DFT results

bare RuAl(110), surface Ru atom (bonded to 6 Al and 4 Ru, and to C of the adsorbate; 0.1 Å above the adsorbate-free surface's top heavy atom) beside intact adsorbed CF3, coverage 1.00 per nm²
functional: RPBE ΔSCF on r2SCAN+rVV10 geometries
remark: its lab check passed, but had no case like this; at best metastable, as a reacted form is lower
Ru 3d5/2 core-level shift with respect to the substrate line: 0.31 eV